Computed values

- rhombohedral CaGeF₆ (space group No. 148): r²SCAN elastic stiffness C11 31.8 GPa, elastic stiffness C12 -13.8 GPa, elastic stiffness C13 13.1 GPa, elastic stiffness C33 51.5 GPa, elastic stiffness C44 35.3 GPa, elastic stiffness C14 -17.8 GPa
- cubic Cu₃PbLi₄F₁₂ (space group No. 204): r2SCAN+U μ_0M_s 0.17 T